First-principles data

Within r2SCAN meta-GGA, Sr4AuSn intermetallic [No. 15] is found to have a Sr 4d PDOS at EF (states/eV/Sr atom) of 0.64, an Au 5d PDOS at EF (states/eV/Au atom) of 0.029, a Sn 5s PDOS at EF (states/eV/Sn atom) of 0.028 and a Sn 5p PDOS at EF (states/eV/Sn atom) of 0.45. Within r2SCAN meta-GGA, K4O21Te2U5 [No. 2] is found to have a principal component of the electric field gradient at the tellurium site of -47.9 ×10²¹ V/m² and an EFG asymmetry parameter η at the Te site of 0.27. the potassium neptunium tin chloride KNpSnCl6 [No. 163] was studied in r2SCAN+rVV10, where its formation energy relative to the convex hull equals 84 meV atom⁻¹, its cohesive energy of the solid equals 3.89 eV atom⁻¹, its density equals 3.47 g/cm3 and its ΔHf (incl. SOC) equals -1.947 eV atom⁻¹. the palladium copper antimonide Pd8CuSb2 [No. 71] was studied in r2SCAN meta-GGA, where its number of 4d electrons per palladium atom in filled states equals 9.4, its band center ε_4d − EF of occupied Pd states equals -2.86 eV, its number of 3d electrons per copper atom in filled states equals 9.8, its band center ε_3d − EF of occupied Cu states equals -1.97 eV, its number of 5s electrons per antimony atom in filled states equals 1.5 and its band center ε_5s − EF of occupied Sb states equals -10.42 eV. Rb2HgI2Cl2 [P21/m] was studied in r2SCAN+rVV10, where its mean Bader basin volume V_Bader of Rb equals 28.4 Å³, its mean Bader basin volume V_Bader of Hg equals 25.3 Å³, its mean Bader basin volume V_Bader of I equals 52.3 Å³ and its mean Bader basin volume V_Bader of Cl equals 33.3 Å³. Within r2SCAN+U+rVV10, Cl5Cs2MoS [No. 107] is found to have a valence-band hole effective mass within the ab plane of 11 m0 and a c-axis hole mass mh,c of 7.5 m0. Within r2SCAN meta-GGA, the titanium rhodium carbide Ti3RhC [No. 74] is found to have a mean Bader charge on titanium atoms of 1.47 e, a mean Bader charge on rhodium atoms of -2.23 e and a mean Bader charge on carbon atoms of -2.18 e. Ba2Pd4AuSb3 [P-4m2] was studied in r2SCAN meta-GGA, where its density of states at the Fermi level with spin-orbit coupling equals 0.46 per eV per atom. the barium titanium tantalum oxide Ba3TiTa2O9 [No. 2] was studied in HSE06 hybrid DFT, where its computed bandgap energy equals 0.27 eV. Ca2YAg [P4mm] was studied in r2SCAN meta-GGA, where its net magnetic moment μ equals 0.16 μB/atom. BaCu2Ge3O9·H2O [No. 63] was studied in r2SCAN meta-GGA, where its heat of formation equals -1.67 eV atom⁻¹. Ba3BiSn2O9 [P-3m1] was studied in r2SCAN meta-GGA, where its R(450 nm) equals 17 %, its R(550 nm) equals 16 %, its R(633 nm) equals 13 % and its R(650 nm) equals 12 %. Au4GeP10 [No. 160] was studied in r2SCAN meta-GGA, where its ρλ along the worst axis equals 85.3 ×10⁻¹⁶ Ω m². the cesium silver ruthenium bromide CsAg2RuBr8 [No. 2] was studied in r2SCAN+rVV10, where its closest Ru–Br contact distance equals 2.46 Å, its closest Ag–Br contact distance equals 2.56 Å and its closest Cs–Br contact distance equals 3.65 Å. Within r2SCAN meta-GGA, La4RhAgAu2 intermetallic [No. 166] is found to have a ρλ along the worst axis of 15.3 ×10⁻¹⁶ Ω m². Within r2SCAN meta-GGA, Hf2RhGa2 intermetallic [No. 127] is found to have a mean Bader basin volume V_Bader of Hf of 14.8 Å³, a mean Bader basin volume V_Bader of Rh of 21.9 Å³ and a mean Bader basin volume V_Bader of Ga of 17.1 Å³. Within r2SCAN shifted to the HSE06 gap, HO2SrV [No. 123] is found to have a computed excess of the optical onset over the energy gap of 1.42 eV, an energy at which direct absorption first reaches 10 per micrometre of 3.73 eV, an α at 589 nm (direct transitions only) of 0.00 per μm and a maximum theoretical PV efficiency for a 0.5-micrometer-thick absorber (direct absorption only) of 1.4 %. C14H12CoF2O6 [No. 14] was studied in r2SCAN+rVV10, where its number of 2p electrons per oxygen atom in filled states equals 4.8, its normalized first moment of the occupied O 2p projected density of states about the VBM equals -5.10 eV, its number of 2p electrons per fluorine atom in filled states equals 5.1 and its normalized first moment of the occupied F 2p projected density of states about the VBM equals -6.88 eV. Within r2SCAN meta-GGA, half-Heusler PdSnZr is found to have a r2SCAN band gap without spin-orbit coupling of 0.56 eV. the calcium palladium fluoride CaPdF4 [No. 140] was studied in r2SCAN meta-GGA, where its modulus of rigidity (G) equals 34.9 GPa, its Young's modulus (Y) equals 92.3 GPa, its Poisson coefficient equals 0.32, its density equals 4.59 g/cm3, its bulk modulus equals 84.9 GPa and its universal anisotropic index equals 0.38. In experiments on it, the density is 4.59 g/cm³ (KBrF4 type, pycnometry). Ni3Ir2Pt2 [C2/m] was studied in r2SCAN meta-GGA, where its heat of formation equals 0.00 eV atom⁻¹. Within r2SCAN+rVV10 shifted to the HSE06 gap, Sn3Se2S2 [C2/m] is found to have a principal index of refraction at λ = 589 nm with vibration direction 40° from c of 3.21, a refractive index for 589 nm light polarised parallel to the b-axis of 3.63 and a n(589 nm) at 25° from the a axis of 3.67. YTiTaIr2 [I-4m2] was studied in r2SCAN meta-GGA, where its ħω_p equals 3.66 eV, its square root of the mean-square Fermi velocity equals 3.91 ×10⁵ m/s, its interconnect figure of merit ρλ equals 15.0 ×10⁻¹⁶ Ω m², its minimum plasma energy ħω_p equals 3.23 eV, its largest principal plasma frequency equals 3.86 eV and its resistivity × MFP along the best axis equals 13.6 ×10⁻¹⁶ Ω m². Within r2SCAN meta-GGA, YScPd2Ga2 intermetallic [No. 164] is found to have a real permittivity ε′ at 633 nm of -3.5 and an ε2 at 633 nm of 12.